Simulation summary

When the gas-phase reaction BH3 → BH + H2 is calculated with ωB97M(2)//ωB97M-V (remark: not checked against measurements), the ΔH‡ (298 K), one step is 362.4 kJ/mol.
When the gas-phase silylation Cu(iPr-amd) + Si2H6 → Cu(SiH3) + SiH3N(C(CH3)(NCH(CH3)2))(CH(CH3)2) (iPr-amd: N,N'-diisopropylacetamidinate) is calculated with PBE0-D3(BJ)//ωB97X-D3(BJ) (remark: not checked against measurements; the saddle lies below the separated products), the activation enthalpy at 298 K relative to the separated reactants on the singlet surface is -51.9 kJ/mol.
When the gas-phase reaction HfCpCl3 + C6H5OH → Hf(OC6H5)Cl3 + CpH (second reactant: a molecular model of a phenolic hydroxyl; surface modeled: an oxidised carbon mask, or a resist) is calculated with ωB97M-V//ωB97X-D3(BJ) (remark: not checked against measurements), the activation enthalpy at 298 K relative to the separated reactants on the singlet surface is 77.4 kJ/mol.
When the gas-phase reaction BiH2(tBu) → BiH + isobutane is calculated with ωB97M-V//PBE0-D3(BJ) (remark: not checked against measurements; the products need a change of spin), the ΔH‡ (298 K), one step is 148.1 kJ/mol, the activation Gibbs energy ΔG‡ at 298 K and 1 bar for a single step is 147 kJ/mol, the activation Gibbs energy ΔG‡ at 500 K and 1 bar for a single step is 146 kJ/mol and the activation Gibbs energy ΔG‡ at 700 K and 1 bar for a single step is 146 kJ/mol.